Computed values

According to DFT-PBEsol, Cu5Ge (Cmmm, orthorhombic) has a lowest optical phonon at the zone centre (negative if imaginary) of 130.8 cm⁻¹.
According to PET-OMat-S (machine-learned potential), MnNiSe3 (R-3, rhombohedral) has a lowest optical phonon at the zone centre (negative if imaginary) of 87.14 cm⁻¹.
According to DFT-PBEsol, CuGeAsS (R3m, rhombohedral) has a lowest optical phonon at the zone centre (negative if imaginary) of 61.70 cm⁻¹.
At the DFT-PBEsol level, Sc2ZrN3 (P-3m1, trigonal) shows a lowest optical phonon at the zone centre (negative if imaginary) of 165.6 cm⁻¹.